{"compound": "MgCdZn4Te6", "space_group": "P1", "system": "neutral Zn vacancy (site 4 of 4), 36-atom cell, from the pure elements", "method": "r²SCAN+D3(BJ)-ATM", "remark": "doubtful: it includes the strain energy of another functional's geometry", "formation energy [eV]": 2.9}
{"compound": "HfTi7C2N2", "space_group": "Pmm2", "system": "neutral N-on-C antisite (site 1 of 2), 36-atom cell, from the pure elements", "method": "r²SCAN+SOC", "remark": "doubtful: it includes the strain energy of another functional's geometry", "formation energy [eV]": -2.0}
{"compound": "Mg2CoZn3", "space_group": "R-3m", "system": "neutral zinc on the magnesium site, 24-atom supercell, referenced to the pure elements", "method": "OFR2", "remark": "doubtful: it includes the strain energy of another functional's geometry", "formation energy [eV]": 0.5}
{"compound": "TaNbMo2P4", "space_group": "P3m1", "system": "neutral phosphorus vacancy (site 7 of 8), 48-atom supercell, referenced to the pure elements", "method": "PBEsol", "formation energy [eV]": 4.1}
{"compound": "MgLa2Y", "space_group": "P4mm", "system": "neutral yttrium on the lanthanum site (next to 8 La and 4 Y), 32-atom supercell, referenced to the pure elements", "method": "LDA", "remark": "doubtful: it includes the strain energy of another functional's geometry", "formation energy [eV]": 0.1}
{"compound": "AuCu2GeTe4", "space_group": "I-42m", "system": "neutral copper vacancy, 32-atom supercell, referenced to the pure elements", "method": "r²SCAN+SOC", "remark": "doubtful: it includes the strain energy of another functional's geometry", "formation energy [eV]": 0.6}
{"compound": "In5GaP3As3", "space_group": "Pm", "system": "neutral gallium on the phosphorus site (site 2 of 3), 24-atom supercell, referenced to the pure elements", "method": "vdW-DF-cx", "remark": "doubtful: it includes the strain energy of another functional's geometry", "formation energy [eV]": 1.7}
{"compound": "La2CuZn4Ga3", "space_group": "P-4m2", "system": "neutral hydrogen interstitial, 30-atom supercell, referenced to the pure elements", "method": "PET-MAD-S 1.6 (machine-learned potential)", "formation energy [eV]": -0.2}
{"compound": "RuMn3S6", "space_group": "R-3", "system": "neutral manganese vacancy (site 2 of 2), 30-atom supercell, referenced to the pure elements", "method": "PET-OMat-S (machine-learned potential)", "remark": "not the ground state", "formation energy [eV]": 1.9}
{"compound": "Y2ScAs2", "space_group": "P4/mbm", "system": "neutral arsenic interstitial, 30-atom supercell, referenced to the pure elements", "method": "PBEsol", "formation energy [eV]": -1.2}
{"compound": "InGa5P6", "space_group": "P2", "system": "neutral indium on the gallium site (site 2 of 3), 24-atom supercell, referenced to the pure elements", "method": "HSE06", "remark": "doubtful: it includes the strain energy of another functional's geometry", "formation energy [eV]": 0.5}
{"compound": "POF", "space_group": "P2_1", "system": "neutral fluorine vacancy, 36-atom supercell, referenced to the pure elements", "method": "rVV10", "formation energy [eV]": 4.4}
{"compound": "HfCo6As4", "space_group": "P-6m2", "system": "neutral O interstitial, 33-atom cell, from the pure elements", "method": "HSE06", "remark": "doubtful: it includes the strain energy of another functional's geometry", "formation energy [eV]": 1.8}
{"compound": "Cd5ZnSeTe5", "space_group": "Cm", "system": "neutral copper interstitial, 36-atom supercell, referenced to the pure elements", "method": "MS0", "remark": "doubtful: it includes the strain energy of another functional's geometry", "formation energy [eV]": 1.6}
{"compound": "PtPdTeSe3", "space_group": "Pc", "system": "neutral Se vacancy (site 1 of 3), 24-atom cell, from the pure elements", "method": "r²SCAN-L", "remark": "doubtful: it includes the strain energy of another functional's geometry", "formation energy [eV]": 1.9}
{"compound": "BaPd3Ga4", "space_group": "P4/mmm", "system": "neutral barium vacancy, 32-atom supercell, referenced to the pure elements", "method": "r²SCAN+SOC", "remark": "doubtful: it includes the strain energy of another functional's geometry", "formation energy [eV]": 3.7}
{"compound": "V6PdAl", "space_group": "Pm-3", "system": "neutral vanadium vacancy, 32-atom supercell, referenced to the pure elements", "method": "r²SCAN+D3(BJ)", "formation energy [eV]": 2.6}
{"compound": "La2Se3 (dilanthanum triselenide)", "space_group": "P2_1/m", "system": "neutral selenium vacancy (4-fold site), Se-rich case, periodic cell with 30 atoms", "method": "r²SCAN+D3(BJ)", "formation energy [eV]": 3.4}
{"compound": "Pd5Cu3", "space_group": "Cmmm", "system": "neutral palladium vacancy (site 3 of 3), Pd-rich case, periodic cell with 32 atoms", "method": "r2SCAN", "formation energy [eV]": 1.3}
{"compound": "hilgardite-1A (Ca2H2B5O10Cl)", "space_group": "P1", "system": "neutral oxygen vacancy (site 5 of 10), 40-atom supercell, referenced to the pure elements", "method": "WC", "remark": "doubtful: it includes the strain energy of another functional's geometry", "formation energy [eV]": 6.0}
{"compound": "RhCu2Al4", "space_group": "Cmmm", "system": "neutral aluminum on the rhodium site, 42-atom supercell, referenced to the pure elements", "method": "MACE-MPA-0 (machine-learned potential)", "formation energy [eV]": 3.2}
{"compound": "YPd2Sn", "space_group": "P63/mmc", "system": "neutral Sn-on-Y antisite, 32-atom cell, from the pure elements", "method": "PBEsol", "formation energy [eV]": 1.7}
{"compound": "Ge2HfTiO6", "space_group": "R3m", "system": "neutral Ge vacancy (site 1 of 2), 40-atom cell, from the pure elements", "method": "MACE-MPA-0 (machine-learned potential)", "formation energy [eV]": 0.6}
{"compound": "Ta13Mo3", "space_group": "Amm2", "system": "neutral helium interstitial, Ta-rich case, periodic cell with 32 atoms", "method": "vdW-DF3-opt1", "remark": "doubtful: it includes the strain energy of another functional's geometry", "formation energy [eV]": 3.4}